Computed values

σ-nickel pyrophosphate, neutral oxygen-site vacancy (site 1 of 4), supercell of 44 atoms by r²SCAN (remark: not the ground state) → mean outward relaxation of the nearest neighbours around the defect -0.395 angstrom, maximum atomic displacement in the host lattice 0.395 angstrom
RuGa₂Al₆ in P31m, neutral interstitial nitrogen atom, supercell of 27 atoms by DFT-LDA → density of electronic states g(E) within roughly 0.4 eV on either side of the Fermi level 0.308 states/eV per atom
FePt₆ in Immm by EAM (force field) → bulk modulus K 275 GPa
titanium disulfide, 2D slab by HSE → computed largest Eg near the Fermi energy 0.806 eV, computed electronic gap between occupied and empty levels 0.806 eV
Y₂Ni₄GeSb₃ in P4̄m2, tin dopant on an antimony site (4-fold site), 1-in-12 replacement by PET-MAD-S 1.6 (machine-learned potential) → substitution energy 0.04 eV
La₃YCo₂In₂ in Cm by GGA-PBEsol → E_f -0.29 eV atom⁻¹
PbTaNbV₂O₁₁ in R3m by r²SCAN → computed VBM–CBM gap 2.85 eV
ordered MoS₀.₅SeTe₀.₅, bromine dopant on a sulfur site in a sheet, Br doping level: 25% by HSE12s (remark: doubtful: the k-mesh, or the interpolation on it, may be too coarse) → ionization potential (IP) 4.56 eV
CsTlTeSe2 in C2/m, (010) surface, 8.1 Å film by r²SCAN → ionization potential (IP) 3.99 eV
CoPdGe₂Si₂(112̄0) slab in R3m, slab thickness = 5.9 Å by r²SCAN+rVV10 → work function φ 4.88 eV
ScNiGe in Pnma by GGA-PBEsol → cell volume per atom 15.1 Å^3/atom
CaAu₂In in P6₃/mmc, tin dopant on an indium site, 1-in-8 replacement by BEEF-vdW (remark: doubtful) → substitution energy 0.07 eV
VPd₂NiGe₂(100) slab in P2₁/m, slab thickness = 12.4 Å by r²SCAN → surface formation energy 0.98 J m-2
HfTiSe3Te in P21/m, Bi substituting for Ti, 1 in 4 by r²SCAN+D3(BJ) → lattice parameter a 6.589 angstrom, b-axis length 3.793 angstrom, lattice parameter c 12.38 angstrom, avg. dopant–NN distance (6 neighbors) 2.813 angstrom, change in cell volume per atom 3.428 %
Fe3Ir in R-3m by GGA-PBEsol → C12 160.8 GPa, C13 122.4 GPa, C33 430.5 GPa, C44 81.06 GPa, highest spin magnetic moment among all atomic sites 2.666 Bohr magnetons, Poisson's ratio νH in the Hill approximation 0.318
Ti2Ag in I4/mmm, Pd substituting for Ag, 1 in 9 by rev-vdW-DF2 → density of electronic states g(E) within roughly 0.4 eV on either side of the Fermi level 0.822 states/eV per atom